{"compound": "tetragonal SnCuNi2", "space_group": "I4/mmm", "system": "+2% (001) biaxial strain", "method": "DFT-LDA", "near-Fermi-level density of states (DOS, window half-width ≈ 0.2 eV) [states/eV per atom]": 0.590, "⟨vF⟩ [10⁵ m/s]": 5.132, "energy relative to the unstrained structure [meV per atom]": 2.632, "mean in-plane stress (negative in compression) [GPa]": 1.042}
{"compound": "tetragonal RuIrLa4Ca4", "space_group": "I4/mmm", "method": "r2SCAN+SOC", "near-Fermi-level density of states (DOS, window half-width ≈ 0.4 eV) [states/eV per atom]": 0.886}